compound & case & functional & remark & initial-state In 1s core-electron binding energy (CEBE) relative to the mean of all In atoms, averaged across the 16 with bonds to 5 O [eV] & initial-state In 1s core-electron binding energy (CEBE) relative to the mean of all In atoms, averaged across the 15 with bonds to 6 O [eV] & initial-state In 1s core-electron binding energy (CEBE) relative to the mean of all In atoms, averaged across the 3 with bonds to 7 O [eV] \\
\hline
amorphous InGaO_x (In/Ga = 1/1) & 36 In atoms, no defects, quench #4 & r2SCAN & not checked against measurements; a learned potential made the glass & 0.03 & -0.05 & 0.24 \\